Computed values

With HSE06 on r²SCAN geometries, we obtain for an In atom (bonded to 4 O; 3.33 Å from the defect) at an O vacancy holding one H (charge +1; as H on metal; the missing O was bonded to 2 Ga and 1 Zn; nearest metals Ga at 1.8 Å, Zn at 2.0 Å, Ga at 2.8 Å, Zn at 3.2 Å and In at 3.3 Å) in InGaZnO4 in the amorphous phase (remark: such values missed their lab check, which had only other elements; a learned potential made the glass) a C_Q (e²qQ/h) of ¹¹⁵In of 214 MHz.